Computed values

## diffusion of the pair of substitutional W and a vacancy on Si sites along the (211) twin boundary in C11b MoSi2
r²SCAN results
remark: not checked against measurements; may be too low, as the bulk's cell is small
defect segregation energy, E_seg, from the MoSi₂ bulk to the boundary (negative for attraction): -2.67 eV

## diffusion of the interstitial N along the coincidence interface of tetragonal MoSi2(110) with N-terminated wurtzite AlN(000-1), periodic interface cell with 4:9 surface cells, 0.1° between the lattices, AlN strain -2.8% × -3.1%
r²SCAN results
remark: this method missed its lab check; an idealized interface
defect segregation energy, E_seg, from the MoSi₂ bulk to the boundary (negative for attraction): -3.89 eV